DFT results

Cs3FeI3Br2F (No. 7)
functional: HSE
maximum local magnetic moment: 3.74 μB
magnetization: 0.00 T
energy gain of the FM state over the most stable alternative spin configuration: -4 meV per magnetic atom

MgHfAl (P3)
functional: r²SCAN
remark: the magnetic order is undecided
maximum local magnetic moment: 0.08 μB
magnetization: 0.01 T
absolute value of the spin polarization at E_F: 1 %
energy gain of the FM state over the most stable alternative spin configuration: 1 meV per magnetic atom

nickel gallium oxide (Ni2Ga2O5) (No. 5)
functional: r²SCAN+U
remark: the magnetic order is undecided
maximum local magnetic moment: 1.69 μB
magnetization: 0.07 T
energy gain of the FM state over the most stable alternative spin configuration: -57 meV per magnetic atom

Ti-Co-Ni compound Ti4CoNi (No. 216)
functional: r²SCAN
remark: the magnetic order is undecided
maximum local magnetic moment: 0.16 μB
magnetization: 0.09 T
absolute value of the spin polarization at E_F: 19 %
energy gain of the FM state over the most stable alternative spin configuration: 2 meV per magnetic atom

AgClF (P41)
functional: r²SCAN
maximum local magnetic moment: 0.34 μB
magnetization: 0.00 T
energy gain of the FM state over the most stable alternative spin configuration: -30 meV per magnetic atom

manganese titanium oxide (MnTiO4) (No. 109)
functional: r²SCAN+U
maximum local magnetic moment: 2.56 μB
magnetization: 0.00 T
energy gain of the FM state over the most stable alternative spin configuration: -5.9 meV per magnetic atom

W-Fe-Bi compound WFeBi2 (No. 156)
functional: r²SCAN+rVV10
remark: the magnetic order is undecided
maximum local magnetic moment: 2.98 μB
magnetization: 0.32 T
absolute value of the spin polarization at E_F: 27 %
energy gain of the FM state over the most stable alternative spin configuration: 0.0 meV per magnetic atom

iron indium hafnium oxide (FeInHf2O6) (No. 29)
functional: r²SCAN+U
maximum local magnetic moment: 3.27 μB
magnetization: 0.00 T
energy gain of the FM state over the most stable alternative spin configuration: -76 meV per magnetic atom

yttrium nickel fluoride (Y2NiF8) (No. 12)
functional: r²SCAN+U
remark: the magnetic order is undecided
maximum local magnetic moment: 1.74 μB
magnetization: 0.00 T
energy gain of the FM state over the most stable alternative spin configuration: 0.0 meV per magnetic atom

strontium cobalt niobium nitride (Sr3CoNbN4) (No. 14)
functional: r²SCAN
maximum local magnetic moment: 1.61 μB
magnetization: 0.00 T
energy gain of the FM state over the most stable alternative spin configuration: -1 meV per magnetic atom

chromium thorium sulfide (CrThS3) (No. 62)
functional: r²SCAN
maximum local magnetic moment: 3.26 μB
magnetization: 0.00 T
energy gain of the FM state over the most stable alternative spin configuration: -10 meV per magnetic atom

ZnCrTiSe3S (No. 76)
functional: r²SCAN+rVV10
remark: the magnetic order is undecided
maximum local magnetic moment: 2.89 μB
magnetization: 0.33 T
absolute value of the spin polarization at E_F: 79 %
energy gain of the FM state over the most stable alternative spin configuration: 0.0 meV per magnetic atom

Sc6SbO12 (No. 148)
functional: r²SCAN
remark: the magnetic order is undecided
maximum local magnetic moment: 0.11 μB
magnetization: 0.05 T
absolute value of the spin polarization at E_F: 93 %
energy gain of the FM state over the most stable alternative spin configuration: 3 meV per magnetic atom

SrRuO3(O2) (No. 12)
functional: r²SCAN
maximum local magnetic moment: 1.42 μB
magnetization: 0.00 T
energy gain of the FM state over the most stable alternative spin configuration: -166 meV per magnetic atom

copper gallium oxide (Cu3GaO6) (No. 33)
functional: r²SCAN
maximum local magnetic moment: 0.94 μB
magnetization: 0.24 T

VPO4·2H2O (P21/c)
functional: r²SCAN+U
remark: the magnetic order is undecided
maximum local magnetic moment: 1.55 μB
magnetization: 0.21 T

Sc3HfFe2Co2Sn4 (No. 6)
functional: r²SCAN
remark: the magnetic order is undecided
maximum local magnetic moment: 2.65 μB
magnetization: 0.00 T
absolute value of the spin polarization at E_F: 0.00 %
energy gain of the FM state over the most stable alternative spin configuration: -48 meV per magnetic atom

YRuClO6 (Pc)
functional: r²SCAN+rVV10
maximum local magnetic moment: 1.22 μB
magnetization: 0.07 T
absolute value of the spin polarization at E_F: 64 %
energy gain of the FM state over the most stable alternative spin configuration: -112 meV per magnetic atom

CoSi(BO3)2 (No. 148)
functional: r²SCAN+U
remark: the magnetic order is undecided
maximum local magnetic moment: 2.66 μB
magnetization: 0.42 T
energy gain of the FM state over the most stable alternative spin configuration: 0.0 meV per magnetic atom

Co-Ru compound Co2Ru5 (No. 36)
functional: r²SCAN
remark: the magnetic order is undecided
maximum local magnetic moment: 2.06 μB
magnetization: 0.51 T
absolute value of the spin polarization at E_F: 14 %
energy gain of the FM state over the most stable alternative spin configuration: 0.0 meV per magnetic atom

MnWSiS6 (No. 11)
functional: r²SCAN+rVV10
maximum local magnetic moment: 2.83 μB
magnetization: 0.00 T
energy gain of the FM state over the most stable alternative spin configuration: -25 meV per magnetic atom

Mg-Hf-Mo compound MgHf3Mo (No. 143)
functional: r²SCAN
maximum local magnetic moment: 0.19 μB
magnetization: 0.01 T
absolute value of the spin polarization at E_F: 2 %
energy gain of the FM state over the most stable alternative spin configuration: 13 meV per magnetic atom

Mo-Mn-Ir compound Mo2MnIr9 (No. 166)
functional: r²SCAN+rVV10
maximum local magnetic moment: 3.54 μB
magnetization: 0.22 T
absolute value of the spin polarization at E_F: 29 %
energy gain of the FM state over the most stable alternative spin configuration: 5 meV per magnetic atom

tantalum niobium telluride (TaNb2Te5) (No. 12)
functional: r²SCAN+rVV10
maximum local magnetic moment: 0.99 μB
magnetization: 0.00 T
absolute value of the spin polarization at E_F: 0.00 %
energy gain of the FM state over the most stable alternative spin configuration: -29 meV per magnetic atom